First-principles data

[r2SCAN+rVV10] a-Al2O3 (7.2 OH/nm²), reaction [C6H5N]H* + Hf(NMe2)4 → [C6H5N]Hf(NMe2)3* + HNMe2 (Hf(NMe2)4 = tetrakis(dimethylamido)hafnium) at a full inhibitor layer of aniline (bound by aniline + OH* → C6H6N* + H2O; 4.5 per nm²), surface cell area 1.11 nm² (remark: not checked against measurements; from a constrained structure, not a true saddle; one patch of a glass that a learned potential made; the slab has a lower form): E_TS relative to the separated reactants = 4.34 eV, E_TS − E_IS, with the adsorbed state as initial state (IS) = 5.06 eV
[r2SCAN+rVV10] 180° domain wall of (010) orientation in ZrO2 in its polar orthorhombic Pca2_1 structure, tetragonal pattern, in-register polar layers, -2% biaxial strain perpendicular to the polar axis (remark: not checked against measurements): domain wall energy = 330.5 mJ/m², barrier for rigid one-step wall motion, O staying in its cation tetrahedron = 32.0 mJ/m², threshold electric field for barrierless motion of the entire domain wall at 0 K (O stays in its cation tetrahedron) = 2.2 MV/cm, polarization discontinuity across the wall, O retained in its cation tetrahedron = 121.3 μC cm⁻², excess length normal to the domain wall = 10 pm